Calculated properties

r2SCAN ΔSCF on r2SCAN+rVV10 geometries run on hydroxylated monoclinic HfO2 (-111) facet with 2.3 terminal OH and 2.3 μ-OH groups per nm², C atom (in C6H18HfN3; bonded to 3 H and N; one of 6 alike) of reacted Hf(NMe2)4 (split into C6H18HfN3 (on Hf and O) and C2H7N (with H from the slab, with no bond to the surface)), surface coverage 0.76 nm⁻² (remark: not checked against measurements; other products may be lower) finished: core-level C 1s binding-energy shift (relative to C bonded to 3 H and N in gaseous Hf(NMe2)4) = -0.22 eV, initial-state part of the C 1s shift (relative to C bonded to 3 H and N in gaseous Hf(NMe2)4) = 0.63 eV, final-state (screening) part of the C 1s shift (relative to C bonded to 3 H and N in gaseous Hf(NMe2)4) = -0.85 eV
r2SCAN ΔSCF on r2SCAN+rVV10 geometries run on α-cristobalite SiO2(101) surface with 4.9 single silanol groups per nm², C atom (in a molecule with no bond to the surface; bonded to O and 2 C; one of 2 alike) of intact adsorbed 2,2,6,6-tetramethyl-3,5-heptanedione (enol), surface coverage 0.61 nm⁻² (remark: not checked against measurements) finished: core-level C 1s binding-energy shift (relative to C bonded to O and 2 C in gaseous Hthd, 1.32, 1.37 and 1.51 Å from its heavy neighbours) = 0.50 eV, initial-state part of the C 1s shift (relative to C bonded to O and 2 C in gaseous Hthd, 1.32, 1.37 and 1.51 Å from its heavy neighbours) = 1.11 eV, final-state (screening) part of the C 1s shift (relative to C bonded to O and 2 C in gaseous Hthd, 1.32, 1.37 and 1.51 Å from its heavy neighbours) = -0.61 eV
r2SCAN ΔSCF on r2SCAN+rVV10 geometries run on 1 ML H(fcc)/Ru(0001), C atom (in C4H10AlO; bonded to H, O and 2 C) of reacted AlMe2(OiPr) (split into C4H10AlO (on Ru) and CH4 (with H from the slab, with no bond to the surface)), surface coverage 0.99 nm⁻² (remark: not checked against measurements; other products may be lower) finished: core-level C 1s binding-energy shift (relative to C bonded to H, O and 2 C in gaseous AlMe2(OiPr), after adding the adsorbate-free surface's work function) = -0.95 eV, initial-state part of the C 1s shift (relative to C bonded to H, O and 2 C in gaseous AlMe2(OiPr), after adding the adsorbate-free surface's work function) = 0.89 eV, final-state (screening) part of the C 1s shift (relative to C bonded to H, O and 2 C in gaseous AlMe2(OiPr), after adding the adsorbate-free surface's work function) = -1.84 eV